First-principles data

C8H16N2O3 (P-1, no. 2) by r2SCAN+rVV10 -> elastic modulus c44 6.0 GPa, elastic modulus c55 8.7 GPa, elastic modulus c66 6.6 GPa, elastic modulus c14 1.3 GPa, elastic modulus c15 -5.5 GPa, elastic modulus c16 -2.7 GPa